Calculated properties

DD-PBE0 on HSE06 geometries run on ferroelectric orthorhombic HfO2, C_O–Sc_Hf center, charge 0, spin 1/2, on the O site with 3 Hf at a mean 2.10 Å, about C1 symmetry, nucleus: Sc with 6 O at 2.05 to 2.31 Å and 1 C at 2.21 Å, part of the defect, 2.21 Å from the atom with the most spin (remark: not checked against measurements; this charge is never the stable one; the electron may be partly the host's own) finished: ⁴⁵Sc quadrupolar coupling constant CQ = 24.4 MHz